Computed values

compound; space group; method; result
monoclinic Pb2Ir; C2/m; WC; density of states within about 0.2 eV of the Fermi level 0.539 states/eV per atom
hexagonal MoNbC2; P-6; GGA-PBEsol; formation energy -0.21 eV/atom
hexagonal Pb8SSe7; P-6m2; PET-OMat-S (machine-learned potential); "shear modulus (Hill average) 7.03 GPa; Young's modulus (Hill average) 19.87 GPa; Poisson's ratio (Hill average) 0.412"
cubic RhLiRb2F6; Fm-3m; HSE; volume 14.2 Å³/atom